Simulation summary

orthorhombic Ba2Mn4PbGe3 (Amm2) by PBEsol => E_mix (ref. BaMn2Ge2 and BaMn2Pb2, both I4/mmm) 27.14 meV atom⁻¹, VRH Poisson's ratio 0.270, polycrystalline longitudinal elastic wave velocity vl 3.669 km/s, isotropic aggregate VS 2.059 km/s, Debye temperature (elastic) 246.4 K